DFT results

1. Ca₂CdO₃ (P3̄m1): DFT-PBEsol bulk modulus K 124 GPa
2. Zr₈Co₆PdPt (P2/m): DFT-PBEsol (remark: doubtful) bulk modulus K 148 GPa
3. YAuZn (Pnma): PET-OMAD-S (machine-learned potential) bulk modulus K 89 GPa
4. KNaBeGeBr₆ (R3): PET-MAD-S 1.6+D3(BJ) (machine-learned potential) bulk modulus K 14 GPa
5. V₂C (divanadium carbide) (P3̄m1): PET-MAD-S 1.6 (machine-learned potential) bulk modulus K 213 GPa
6. HfSi₆C₃Ge₄ (R3m): PET-MAD-S 1.6 (machine-learned potential) bulk modulus K 109 GPa
7. Sr₂LaTaO₆ (R3̄), on the lattice of Ba2LaTaO6: MACE-MPA-0 (machine-learned potential) bulk modulus K 89 GPa
8. Pu₃Ga (P4mm): DFT-PBEsol bulk modulus K 92 GPa
9. Pd₃Au₄ (Immm): EAM (force field) bulk modulus K 175 GPa
10. Cs₂RbIrF₆ (I4/m): PET-OMat-S (machine-learned potential) bulk modulus K 33 GPa
11. CaInAsSe (R3m): DFT-r2SCAN bulk modulus K 43 GPa
12. MoFe3Te4 (P-43m): MACE-MPA-0 (machine-learned potential) bulk modulus K 17 GPa
13. MgLi2SiS4 (I-42m): DFT-r2SCAN bulk modulus K 47 GPa
14. Y₂ScAlN₄ (Cmmm): DFT-PBEsol bulk modulus K 179 GPa
15. WMo₃TiC₅ (Amm2): PET-OMat-S (machine-learned potential) bulk modulus K 316 GPa
16. SnBrI (Pnma): rVV10 bulk modulus K 17 GPa